Calculated properties

loss of one O atom from adsorbed OBO to the Mo(321) surface, leaving BO* and O* by r2SCAN+rVV10//rev-vdW-DF2 (remark: the same calculation in rev-vdW-DF2 missed its lab check) -> activation energy (E_a) relative to the adsorbed reactant state 0.87 eV
the reaction Ir(cyclo[CH2CH2CHCHCH2CHCHCH])(EtCp)* → Ir(EtCp)* + cyclo[CH2CH2CHCHCH2CHCHCH]* on Al/Ir-terminated IrAl(110) by RPBE//rev-vdW-DF2 -> activation energy (E_a) relative to the adsorbed reactant state 0.41 eV
reaction MoH(NH3)Cp2* → MoH(NH2)Cp2* + H* on Mo/N-terminated β-Mo2N(001) by r2SCAN+rVV10//rev-vdW-DF2 (remark: the same calculation in rev-vdW-DF2 missed its lab check) -> activation energy (E_a) relative to the adsorbed reactant state 1.34 eV
the reaction CH2NH2* → CH2NH* + H* on Al/Co-terminated CoAl(110) by optB88-vdW//rev-vdW-DF2 (remark: the same calculation in rev-vdW-DF2 missed its lab check) -> activation energy (E_a) relative to the adsorbed reactant state 0.80 eV
reaction Al(C2H5)2(Cp)* → Al(C2H5)(Cp)* + C2H5* on Al/Rh-terminated RhAl(110) by r2SCAN+rVV10//rev-vdW-DF2 (remark: the same calculation in rev-vdW-DF2 missed its lab check) -> activation energy (E_a) relative to the adsorbed reactant state 0.23 eV, transition-state energy relative to the gas-phase reactant -2.78 eV
reaction cyclo[C(CHC)CHCHCHCH]* → CHCHCHC(CH)CHC* on Ru(0001) precovered with 3.9 O per nm², periodic surface cell of 1.02 square nanometres by rev-vdW-DF2 (remark: this method missed its lab check on clean surfaces' barriers; the layer rearranges into a higher form than its reference, and a lower one may exist) -> activation energy (E_a) relative to the adsorbed reactant state 1.13 eV, reverse activation barrier from the adsorbed product 0.49 eV
C–O bond scission in cyclo[CH(O)CHCHCHCH]* to give C5H5* and O* on Rh(211) by rev-vdW-DF2 (remark: this method missed its lab check) -> activation energy (E_a) relative to the adsorbed reactant state 0.53 eV
the reaction CHCCHC* → CCHCC* + H* on Co(0001) by RPBE//rev-vdW-DF2 -> activation energy (E_a) relative to the adsorbed reactant state 1.26 eV